With r2SCAN + spin-orbit coupling, we obtain for RbLiZnCl4 (space group P21/m) a spin splitting ΔEVB of 0.00 meV, a VB spin-splitting coefficient α of 0.00 eV Å, a magnitude of the conduction-band spin splitting of 0.00 meV and a k-linear conduction-band spin-splitting coefficient of 0.00 eV Å.
With r2SCAN + spin-orbit coupling, we obtain for tetragonal SrPbSe2 (space group No. 123) a spin splitting ΔEVB of 0.00 meV, a VB spin-splitting coefficient α of 0.00 eV Å, a magnitude of the conduction-band spin splitting of 0.00 meV and a k-linear conduction-band spin-splitting coefficient of 0.00 eV Å.
Calculations on triclinic ZnSb4(NH3)6S7 (space group No. 2) with r2SCAN + spin-orbit coupling yield a spin splitting ΔEVB of 0.00 meV, a VB spin-splitting coefficient α of 0.00 eV Å, a magnitude of the conduction-band spin splitting of 0.00 meV and a k-linear conduction-band spin-splitting coefficient of 0.00 eV Å.
With r2SCAN + spin-orbit coupling, we obtain for orthorhombic In2AlN3 (space group No. 36) a spin splitting ΔEVB of 0.00 meV and a magnitude of the conduction-band spin splitting of 0.00 meV.